Calculated properties

Within optB88-vdW//rev-vdW-DF2, the reaction SiH2OC(CH3)(CHC(CH3)(O))* → SiHOC(CH3)(CHC(CH3)(O))* + H* on Sc/Si-terminated ScSi(010) (axes c < a < b) (remark: not checked against measurements; the program warned about an electronic state) is found to have a ΔE of reaction with adsorbates at infinite separation of -0.25 eV. Within r²SCAN ΔSCF on r²SCAN+rVV10 geometries, a surface O atom (bonded to 2 Hf, and to B of the adsorbate; 1.8 Å below the adsorbate-free surface's top heavy atom) beside intact adsorbed BF3 on amorphous HfO2 bearing 6.7 OH groups per square nanometer (coverage 0.84 × 10¹⁴ cm⁻²) (remark: its lab check passed, but had no case like this; one small patch, and a learned potential made the glass; a bond of the surface opens) is found to have an EB(O 1s) (adsorbate-free surface E_vac = 0, calibrated to one experimental line) of 535.63 eV, an O 1s BE shift from the substrate signal of 1.28 eV, an initial-state O 1s chemical shift referenced to the substrate signal of 0.35 eV and a ΔBE_final(O 1s) vs. substrate peak of 0.93 eV. The reaction Hf(NMe2)4 → Hf(NMe2)3* + NMe2* (Hf(NMe2)4 = tetrakis(dimethylamido)hafnium) at a full inhibitor layer of trimethoxy(propyl)silane (bound by Si(nPr)(OMe)3 → SiC6H15O3* + ½ H2; 1.8 per nm²) on bare Pt(111) (1.67 nm² cell) was studied in r²SCAN+rVV10 (remark: not checked against measurements), where its reaction energy with the products still adsorbed, referenced to the separated reactants equals -0.53 eV. Within rev-vdW-DF2, CO(a) → C(a) + O(a) over the Al/Ir-terminated IrAl(110) facet (remark: this method missed its lab check) is found to have a forward activation barrier from the adsorbed reactant of 2.81 eV and an ETS − E(gas-phase reactant) of 0.62 eV. OH on the AlN(0001) surface with 3/4 ML NH2 and 1/4 ML NH3 on the top Al atoms (intact molecule, surface coverage 1.00 nm^-2) was studied in RPBE-D3//r²SCAN+rVV10 (remark: not checked against measurements; the slab has an unscreened polarization field), where its E_slab+ads − E_slab − E_ads,free equals -0.85 eV. tantalum at the coincidence-lattice interface of molybdenum (110) with the nitrogen-terminated (0001) face of WC-type TaN (substitutional at the Mo site under greatest compression, 1.05 nm² per solute, 15:14 supercell matching, rotation 0.4°, in-plane strain in TaN of 1.4% and -0.7%) was studied in r²SCAN (remark: not checked against measurements; an idealized interface, with no sites tried inside the TaN), where its segregation energy ΔE_seg from a bulk Mo substitutional site (negative if bound) equals -0.45 eV. The reaction Hf(NMe2)4 → Hf(NMe2)3* + NMe2* (Hf(NMe2)4 = tetrakis(dimethylamido)hafnium) at a full inhibitor layer of butanethiol (bound by BuSH → C4H9S* + ½ H2; 5.9 per nm²) on bare Mo(110) (1.54 nm² cell, gas at 10 Pa) was studied in transition-state theory on rev-vdW-DF2//r²SCAN+rVV10 (remark: not checked against measurements; a surface atom is drawn up, over an unknown barrier; from a constrained structure, not a true saddle; with estimated vibrations), where its decadic logarithm of the rate coefficient in s⁻¹ for reaction out of the adsorbed state at 250 °C equals -63.0. the aqueous [Au(C3H4N2)(H2O)]⁺ ion (linear, singlet, ligand bound by 1 ring N, protonated at ring N; ligand, in any protonation state: pyrazole) was studied in B3LYP-D4/C-PCM with no outer waters, where its Au–N(ring) distance equals 2.007 Å and its Au–O(H2O) bond length equals 2.082 Å. Within scalar-relativistic LDA, a free pair of neutral strontium atoms (ΔE = E_pair − ΣE_atom, lowest electronic state identified) (remark: not checked against measurements) is found to have an interatomic potential at 3.5 Å of 0.207 eV, an interatomic potential at 3.75 Å of -0.063 eV and an interatomic potential at 4 Å of -0.200 eV. Within r²SCAN with half a core hole, an O atom (neighbours Zn at 2.01 Å (which has 4 O), Zn at 2.03 Å (4 O), In at 2.14 Å (5 O), In at 2.31 Å (4 O); 2.43 Å from the defect) at an O vacancy (charge 0; the missing O was bonded to 3 In and 1 Ga; nearest metals Ga at 1.6 Å, In at 1.9 Å, In at 2.4 Å, In at 2.4 Å and Ga at 3.5 Å) in a-In–Ga–Zn–O with cation ratio In:Ga:Zn = 2:1:2 (smeared by 1 eV, energy axis anchored to the peak position measured for ZnO) (remark: not checked against measurements; a learned potential made the glass) is found to have an O K-edge absorption cross section at the 1st of 4 peaks of 0.90 Mb, an O K-edge absorption cross section at the 2nd of 4 peaks of 1.01 Mb, a photoabsorption cross-section σ at the 3rd of 4 O K-edge peaks of 0.96 Mb and a σ_peak (O K-edge, peak 4 of 4) of 0.70 Mb. SiH2Cl2/GaN(10-10), clean surface (intact molecule, surface coverage 1.01 nm^-2) was studied in r²SCAN+rVV10 (remark: at best metastable, as a reacted form is lower in r2SCAN+rVV10), where its surface deformation energy equals 0.02 eV, its deformation energy of the adsorbate equals 0.03 eV, its interaction energy between the deformed adsorbate and the deformed surface equals -0.80 eV, its nonlocal correlation contribution to the adsorption energy (dispersion) equals -0.33 eV, its change in zero-point energy upon adsorption equals 0.02 eV and its highest harmonic wavenumber of the adsorbate equals 2320 cm^-1. Within rev-vdW-DF2, Rh(CH2CHCCH2)(ads) → Rh(ads) + CH2CHCCH2(ads) on Rh(211) is found to have a breaking Rh-C bond distance at the TS of 2.63 Å, a transition-state imaginary-mode wavenumber with immobile slab atoms, sign dropped of 82 cm^-1, a net atomic Bader charges summed over the adsorbate in the transition state of -0.34 e and a ZPVE correction to the forward barrier height of -0.04 eV. Within ωB97M-V with measured sublimation enthalpies, the reaction Ru(CH2CHCHCH2)(PhEt)(g) + 12 NH3(g) → Ru(s) + 12 HCN(g) + 20 H2(g) (PhEt: ethylbenzene) (remark: this method missed its lab check) is found to have a ΔHr at 298 K of 21.22 eV. Within r²SCAN-D4//rev-vdW-DF2, solid Ti(C8H11)Br3 (C8H11 has SMILES Cc1cc[c-](C)c1C) (molecular crystal, space group P-1, 2 formula units per primitive cell) (remark: the same calculation in rev-vdW-DF2 missed its lab check on differences between like compounds) is found to have a static sublimation energy without vibrational contributions of 91.9 kJ mol⁻¹, an enthalpy of sublimation at 298 K of 87.7 kJ mol⁻¹ and a van der Waals (D4) contribution to the static-lattice sublimation energy of 50.0 kJ mol⁻¹. Within transition-state theory on optB88-vdW//r²SCAN+rVV10, the reaction PhPO3H2 → C6H6O3P* + H* (by O-H scission; PhPO3H2 = phenylphosphonic acid) on bare W(110) (1.13 nm² cell, gas at 10 Pa) (remark: r2SCAN+rVV10 missed its lab check on sticking probabilities) is found to have a decadic logarithm of the rate coefficient in s⁻¹ for reaction out of the adsorbed state at 250 °C of 12.7, a base-10 logarithm of the reverse rate coefficient in s⁻¹ at 250 °C of -4.5 and a log10 of the reaction probability per surface collision at 250 °C of 0.0. the third transition state in the aqueous cleavage of the Ti-O bond of Ti(OH)3-OTi(OH)3 (a cluster model of TiO2) by HF with H3O⁺ (3 further explicit waters, etchant at 1 mol/L, its parts already together, a path on which the metal first binds the new group; at this point: Ti-O breaks) was studied in ωB97M-V/SMD//B3LYP-D4, where its partial charge on the central Ti from IAO population analysis equals 1.56 e and its IAO charge on the leaving O equals -0.74 e.